{"compound": "AgZrZn2", "space_group": "#123", "method": "SOGGA", "minimum optical phonon frequency ω_min at the Γ point (imaginary modes negative) [cm-1]": 121.0}
{"compound": "Gd3YIr6Ga2", "space_group": "#160", "method": "DFT-PBEsol", "average volume per atom [Å^3/atom]": 17.6}
{"compound": "MgGa2Se2STe", "space_group": "P1", "method": "DFT-r2SCAN", "average volume per atom [Å^3/atom]": 26.5}
{"compound": "Nb6Pt3CuNi2", "space_group": "#12", "method": "PET-OMat-S (machine-learned potential)", "isotropic shear modulus μ (Hill approximation) [GPa]": 81.91, "Young's modulus E in the Hill approximation [GPa]": 215.3, "highest zone-center phonon frequency of the computed cell [cm-1]": 255.9, "energy relative to the composition-weighted average of Nb2PtNi and Nb2PtCu in their P4/mmm forms [meV per atom]": -0.170, "Poisson's ratio (Voigt–Reuss–Hill average)": 0.314, "isotropic aggregate VP [km/s]": 5.080}
{"compound": "La2NiCu", "space_group": "#38", "system": "on the lattice of La2PdCu", "method": "DFT-r2SCAN", "average DOS within approximately ±0.2 eV of the Fermi level [states/eV per atom]": 0.964, "average Fermi velocity [10⁵ m/s]": 3.262}
{"compound": "MgAgGaTe3", "space_group": "#8", "method": "DFT-HSE06", "average volume per atom [Å^3/atom]": 31.9}
{"compound": "K2CaH3F", "space_group": "#71", "system": "-1% biaxial strain in the (001) plane", "method": "DFT-HSE06", "calculated band gap [eV]": 4.44}
{"compound": "Y2PdGa", "space_group": "Amm2", "method": "DFT-r2SCAN", "room-temperature resistivity [micro-ohm cm]": 95.6}
{"compound": "CaZn2AlSi", "space_group": "#44", "method": "DFT-HSE06", "Debye temperature (elastic) [K]": 445.1}
{"compound": "cubic Laves phase TiCo2", "system": "+3% biaxial strain in the (110) plane", "method": "DFT-HSE06", "minimum optical phonon frequency ω_min at the Γ point (imaginary modes negative) [cm-1]": -128.0}
{"compound": "ordered AgGaSe0.5S0.5Te", "space_group": "#5", "method": "DFT (LDA)", "average volume per atom [Å^3/atom]": 25.2}
{"compound": "NbO", "space_group": "Pm-3m", "system": "+1% biaxial strain in the (110) plane", "method": "SevenNet-0 (machine-learned potential)", "minimum optical phonon frequency ω_min at the Γ point (imaginary modes negative) [cm-1]": 54.36}
{"compound": "LaBr2", "space_group": "#160", "system": "-1.2% biaxial strain in the (0001) plane", "method": "r²SCAN+D3(BJ)", "calculated band gap [eV]": 0.00}
{"compound": "KNS3", "space_group": "R3m", "method": "DFT-HSE06", "minimum optical phonon frequency ω_min at the Γ point (imaginary modes negative) [cm-1]": 42.82}
{"compound": "BaAu2O4", "space_group": "#88", "system": "+2.4% uniaxial strain along [001], other dimensions held", "method": "PBE0", "calculated direct band gap [eV]": 3.668}
{"compound": "high-pressure clinoenstatite (MgSiO3)", "space_group": "#15", "system": "at 8 GPa", "method": "rigid-ion Morse (force field)", "minimum optical phonon frequency ω_min at the Γ point (imaginary modes negative) [cm-1]": 172.6}